diffusion Monte Carlo on cohesion (with LDA's fixed nodes, against r²SCAN+rVV10) gives Cs2LiAlAs2 (space group Ibam) a cohesive energy correction ΔE_coh from diffusion quantum Monte Carlo of -0.13 eV atom⁻¹.